WC gives CdTe (cadmium telluride) ((111)-plane biaxial strain: -1%) an energy relative to the unstrained cell of 1.738 meV/atom and a mean in-plane stress, positive in tension of -0.751 GPa. PET-OMat-S+D3(BJ) (machine-learned potential) gives Ga4AlAs3N2 in C2 a formation energy of -0.4 eV/atom. DFT-PBEsol predicts that Hg4ZnS3Se2 in R3m (on the lattice of Cd4ZnS3Se2) has a lowest optical phonon at the zone centre (negative if imaginary) of 15.92 cm⁻¹. DFT-PBEsol predicts that Zr2ZnGa5 in Cmmm has an elastic Debye temperature of 408.9 K. HISS gives ZrScRh$_{10}$ intermetallic in C2/m, No. 12 (uniaxial strain ε = -1.5% along [100]) a density of states within about 0.4 eV of the Fermi level of 0.648 states/eV per atom, an energy relative to the unstrained cell of 2.159 meV/atom and a uniaxial stress, positive in tension of -3.368 GPa. PET-OMAD-S+D3(BJ) (machine-learned potential) predicts that W$_2$MoS$_5$Se in Cm, No. 8 has a shear modulus (Hill average) of 53.29 GPa, a Young's modulus (Hill average) of 131.1 GPa and a Poisson's ratio (Hill average) of 0.230. DFT (r2SCAN) gives MgCu2GeTe4 in I-42m (+3% biaxial strain in the (001) plane) an energy relative to the unstrained cell of 9.236 meV/atom and a mean in-plane stress, positive in tension of 1.690 GPa. r2SCAN+D4 predicts that Ca$_2$AsF in Pmmn, No. 59 has a volume of 22 Å³/atom.